Computed values

tetragonal MgScIrPt (P4mm) by rSCAN (remark: doubtful) → Fermi-surface average of v_F 4.381 10⁵ m/s